Within r²SCAN ΔSCF on HSE06 geometries, a Si atom (bonded to 1 O at 1.66 Å and 3 Si at 2.34 to 2.39 Å; 2.4 Å from the defect's centre; 3.5 Å into the Si from the interface) at a Si vacancy (charge +2; 2.1 Å into the Si from the interface) in a stack of SiO2 on Si(001) under 1.5% biaxial tensile strain (remark: atoms' shifts narrowly missed their lab check; one small model of the interface; atoms move off their sites; the frozen core made Si's shifts 12% too large in test molecules) is found to have a Si 2p core-level shift relative to the same atom in the defect-free structure of 1.52 eV. A Si atom (bonded to 1 H at 1.74 Å and 4 C at 1.89 to 1.95 Å; bonded to the added H; 4.7 Å into the 4H-SiC from the interface) at interstitial H (charge -1; 5.5 Å into the 4H-SiC from the interface) in a stack of SiO2/4H-SiC(1-100) was studied in PBEsol ΔSCF on HSE06 geometries (remark: atoms' shifts narrowly missed their lab check; one small model of the interface; the frozen core made Si's shifts 12% too large in test molecules), where its Si 2p core-level shift relative to the same atom in the defect-free structure equals -0.60 eV, its initial-state contribution to the Si 2p core-level shift relative to the same atom without the defect equals -0.54 eV and its core-hole screening contribution to the Si 2p shift with respect to the same atom in the absence of the defect equals -0.06 eV. The O_C–Sc_Si complex in 4H-SiC (4H polytype, charge -1, on the C site with 4 Si at 1.88 to 1.90 Å and the Si site with 4 C at 1.88 to 1.89 Å, atom: Si with 1 O at 1.67 Å and 3 C at 1.84 to 1.89 Å, 1.7 Å from the defect) was studied in PBEsol ΔSCF on r²SCAN geometries (remark: such values missed their lab check; the frozen core may make Si's shifts 10 to 20% too large), where its Si 2p BE shift referenced to the same crystallographic site in the pristine host equals 0.42 eV and its Si 2p BE shift referenced to the mean over Si sites in the pristine host equals 0.40 eV.